Simulation summary

Within MACE-MPA-0 (machine-learned potential), a neutral O interstitial in RbNaTeBr6 (P312) (27-atom cell, from the pure elements) is found to have a defect formation energy of -0.10 eV.

A neutral Cu-on-Pt antisite in PtAu2Cu3 (C2/m) (36-atom cell, from the pure elements) was studied in SOGGA (remark: doubtful: it includes the strain energy of another functional's geometry), where its defect formation energy equals 0.44 eV.

Within r2SCAN+rVV10, a neutral Sb-on-B antisite defect (SbB) in GaBPSb (#156) (36-atom cell, from the pure elements) is found to have a defect formation energy of 3.04 eV.

A neutral Pd-on-Hf antisite defect (PdHf) (site 1 of 3) in PdCo4Hf5 (#123) (40-atom cell, from the pure elements) was studied in DFT-r2SCAN, where its defect formation energy equals 1.19 eV.

A neutral Ca-on-Pd antisite defect (CaPd) in Ga2PdCaGe (#107) (25-atom cell, from the pure elements) was studied in DFT-r2SCAN, where its defect formation energy equals 2.73 eV.

Within rVV10, a neutral Bi-on-Se antisite defect (BiSe) in laitakarite (Bi4Se2S) (28-atom cell, from the pure elements) is found to have a defect formation energy of 0.98 eV.

Within DFT-HSE06, the neutral Ge vacancy (VGe) in GeGa4Se7 (#7) (48-atom cell, from the pure elements) (remark: doubtful: it includes the strain energy of another functional's geometry) is found to have a defect formation energy of 2.26 eV.

A neutral Pt vacancy (site 1 of 2) in FePt3Ni12 (I4/mmm) (32-atom cell, from the pure elements) was studied in DFT-PBEsol, where its defect formation energy equals 2.26 eV.

A neutral Pd vacancy (next to 12 Pd) in RhPd4 (R-3m) (35-atom cell, Pd-rich) was studied in DFT-HSE06 (remark: doubtful: it includes the strain energy of another functional's geometry), where its defect formation energy equals 1.32 eV.

The neutral La vacancy (VLa) in In2Ni4LaCa (#25) (32-atom cell, from the pure elements) was studied in MACE-MPA-0 (machine-learned potential), where its defect formation energy equals 2.84 eV.

Within SCAN+rVV10, a neutral In self-interstitial (In_{i}) in InSc2N (#166) (28-atom cell, from the pure elements) (remark: doubtful: it includes the strain energy of another functional's geometry) is found to have a defect formation energy of 2.58 eV.

A neutral Ti-on-Nb antisite defect (TiNb) in Ti3NbHfC5 (#160) (40-atom cell, from the pure elements) was studied in r2SCAN+rVV10, where its defect formation energy equals -0.68 eV.